{"formula": "RbAuSeS2", "sg": "C2/c, no. 15", "case": "(0 0 1) surface plane, slab thickness = 13.7 Å", "xc": "MS0", "remark": "doubtful: it includes the strain energy of another functional's geometry", "surface energy σ [J m-2]": 0.09}
{"formula": "Fr2NbBr6", "sg": "Fm-3m, no. 225", "case": "(1 1 0) surface plane, slab thickness = 11.4 Å", "xc": "r²SCAN", "surface energy σ [J m-2]": 0.11}
{"formula": "MgSc2Sn2", "sg": "P4/mbm, no. 127", "case": "(1 0 0) surface plane, slab thickness = 7.4 Å", "xc": "r2SCAN+rVV10", "surface energy σ [J m-2]": 1.32}
{"formula": "Pt3Ni", "sg": "R-3m, no. 166", "case": "(11-20) surface plane, slab thickness = 8.2 Å", "xc": "HSE", "remark": "doubtful: it includes the strain energy of another functional's geometry", "surface energy σ [J m-2]": 2.15}
{"formula": "TiCoAgAl", "sg": "P4mm, no. 99", "case": "(1 1 0) surface plane, slab thickness = 12.1 Å", "xc": "EAM (force field)", "surface energy σ [J m-2]": 1.30}
{"formula": "beta-platinum(IV) oxide", "case": "(1 1 0) surface plane, slab thickness = 9.5 Å", "xc": "HSE12", "remark": "doubtful: it includes the strain energy of another functional's geometry", "surface energy σ [J m-2]": 1.93}
{"formula": "ordered Mg0.8Zn0.2In", "sg": "P-1, no. 2", "case": "(1 0 0) surface plane, slab thickness = 10.1 Å", "xc": "rev-vdW-DF2", "remark": "doubtful: it includes the strain energy of another functional's geometry", "surface energy σ [J m-2]": 0.60}
{"formula": "Ti4MnCo5", "sg": "P4/mmm, no. 123", "case": "(1 1 0) surface plane, slab thickness = 6.2 Å", "xc": "r²SCAN", "remark": "doubtful", "surface energy σ [J m-2]": 2.43}
{"formula": "CuTiGe", "sg": "P63mc", "case": "(11-20) surface, 4.1 Å film", "xc": "r²SCAN", "surface energy σ [J m-2]": 1.56}
{"formula": "ordered GaP0.5Sb0.5", "sg": "I-42d, no. 122", "case": "(1 1 0) surface plane, slab thickness = 4.1 Å", "xc": "GGA-PBEsol", "surface energy σ [J m-2]": 0.55}
{"formula": "FePd2Ni5", "sg": "I4/mmm, no. 139", "case": "(1 0 0) surface plane, slab thickness = 7.3 Å", "xc": "GGA-PBEsol", "surface energy σ [J m-2]": 2.31}
{"formula": "ZrCu2Zn", "sg": "Fm-3m, no. 225", "case": "(1 1 0) surface plane, slab thickness = 10.8 Å", "xc": "WC", "remark": "doubtful: it includes the strain energy of another functional's geometry", "surface energy σ [J m-2]": 2.18}
{"formula": "La3Bi2Te", "sg": "P-3m1, no. 164", "case": "(11-20) surface plane, slab thickness = 4.6 Å", "xc": "LDA", "remark": "doubtful: it includes the strain energy of another functional's geometry", "surface energy σ [J m-2]": 0.87}
{"formula": "Ba2CdAsBi", "sg": "Cmc21, no. 36", "case": "(1 1 0) surface plane, slab thickness = 18.3 Å", "xc": "HISS", "remark": "doubtful: it includes the strain energy of another functional's geometry", "surface energy σ [J m-2]": 0.62}
{"formula": "HfZr3NbN5", "sg": "I4mm", "case": "(110) surface, 9.0 Å film", "xc": "PET-OMAD-S (machine-learned potential)", "remark": "doubtful: the cells may differ in a second way, such as a distortion that only some of them made, so their differences needn't come from the stated change", "surface energy σ [J m-2]": 1.30}
{"formula": "PtPd6Au2", "sg": "C2/m, no. 12", "case": "(1 0 0) surface plane, slab thickness = 16.7 Å", "xc": "r2SCAN+SOC", "remark": "doubtful: it includes the strain energy of another functional's geometry", "surface energy σ [J m-2]": 1.65}
{"formula": "scheelite-type cesium pertechnetate", "sg": "I41/a, no. 88", "case": "(0 0 1) surface plane, slab thickness = 10.4 Å", "xc": "LDA", "surface energy σ [J m-2]": 0.25}
{"formula": "MnPt3Cu", "sg": "Cmcm, no. 63", "case": "(0 1 0) surface plane, slab thickness = 9.2 Å", "xc": "GGA-PBEsol", "remark": "not the ground state", "surface energy σ [J m-2]": 1.92}
{"formula": "TaNb5W2", "sg": "I4/mmm", "case": "(100) surface, 11.4 Å film", "xc": "HISS", "remark": "doubtful: it includes the strain energy of another functional's geometry", "surface energy σ [J m-2]": 2.76}
{"formula": "PtAl4Ge", "sg": "P4/mmm, no. 123", "case": "(1 0 1) surface plane, slab thickness = 10.3 Å", "xc": "r²SCAN", "surface energy σ [J m-2]": 0.97}
{"formula": "NiAg2Cu4", "sg": "R3m", "case": "(11-20) surface, 6.6 Å film", "xc": "MACE-MPA-0 (machine-learned potential)", "surface energy σ [J m-2]": 1.09}
{"formula": "PtNiCu6", "sg": "C2/m, no. 12", "case": "(0 1 0) surface plane, slab thickness = 9.1 Å", "xc": "GGA-PBEsol", "surface energy σ [J m-2]": 1.98}
{"formula": "CaAlSi", "sg": "I41md, no. 109", "case": "(1 0 0) surface plane, slab thickness = 8.4 Å", "xc": "GGA-PBEsol", "surface energy σ [J m-2]": 1.01}
{"formula": "hafnium lead carbide (Hf2PbC)", "sg": "P63/mmc, no. 194", "case": "(11-20) surface plane, slab thickness = 5.0 Å", "xc": "r²SCAN", "surface energy σ [J m-2]": 1.99}
{"formula": "Cs2Y2S3Te", "sg": "P3m1, no. 156", "case": "(11-20) surface plane, slab thickness = 4.1 Å", "xc": "r²SCAN", "surface energy σ [J m-2]": 0.34}
{"formula": "Rh2ZnSn4", "sg": "R-3m, no. 166", "case": "(10-11) surface plane, slab thickness = 3.7 Å", "xc": "HSE", "remark": "doubtful: it includes the strain energy of another functional's geometry", "surface energy σ [J m-2]": 0.87}
{"formula": "cadmium telluride (CdTe)", "sg": "Pnma, no. 62", "case": "(0 0 1) surface plane, slab thickness = 15.3 Å", "xc": "r²SCAN", "surface energy σ [J m-2]": 0.16}
{"formula": "CrRh2Co", "sg": "I4/mmm, no. 139", "case": "(1 0 0) surface plane, slab thickness = 5.6 Å", "xc": "HSE", "remark": "doubtful: it includes the strain energy of another functional's geometry", "surface energy σ [J m-2]": 2.07}
{"formula": "Sr2Pd", "sg": "I4/mcm, no. 140", "case": "(1 0 1) surface plane, slab thickness = 5.1 Å", "xc": "HSE12s", "remark": "doubtful: it includes the strain energy of another functional's geometry", "surface energy σ [J m-2]": 0.41}
{"formula": "Sc4RhPt2Zn", "sg": "R-3m", "case": "(10-10) surface, 4.0 Å film", "xc": "HSE12s", "remark": "doubtful: it includes the strain energy of another functional's geometry", "surface energy σ [J m-2]": 1.53}
{"formula": "YbAl2Si2", "sg": "P-3m1, no. 164", "case": "(11-20) surface plane, slab thickness = 8.3 Å", "xc": "GGA-PBEsol", "surface energy σ [J m-2]": 1.20}
{"formula": "Ti2Co6B", "sg": "Fm-3m, no. 225", "case": "(1 1 1) surface plane, slab thickness = 12.5 Å", "xc": "r²SCAN", "remark": "doubtful", "surface energy σ [J m-2]": 2.67}